Formula; Symmetry; System; Theory; Remark; Result
LiSr2AuO4; #123; +1% biaxial strain in the (001) plane; PBEsol; -; "hole effective mass mh* harmonically averaged over directions 1.281 m_e; strain energy Es 2.305 meV per atom; average of the two in-plane principal stresses (tension taken as positive) 2.742 GPa"
LiLa2FeO6; #148; -0.75% uniaxial strain along [0001]; LDA+U; not the ground state; "hole effective mass mh* harmonically averaged over directions 1.285 m_e; highest spin magnetic moment among all atomic sites 2.517 μB; strain energy Es 0.427 meV per atom; stress along the uniaxial loading direction (positive for tension) -1.720 GPa"